Simulation summary

Task: estimate the HSE06 hybrid DFT result for H interstitial (H_i) near the interface, m-ZrO₂(001) on a-SiO₂ (0.9 Å into the amorphous SiO2 from interface 1, bonded to 1 O at charge +1, bonded to 1 Si at charge -1) (remark: one site in one model; a metastable level; includes a wider rearrangement of the stack; the H stays a proton, with its electrons on the stack's own atoms; this method missed its lab check).
Answer: 0/-1 transition energy with respect to the valence-band top of monoclinic ZrO₂ 3.10 eV, (0/-1) charge transition level below the CBM of monoclinic ZrO₂ 2.10 eV, thermodynamic charge-state transition energy (0/-1) measured from the valence band top of amorphous SiO₂ 3.64 eV and conduction band minimum of amorphous SiO₂ minus the (0/-1) charge transition level 3.83 eV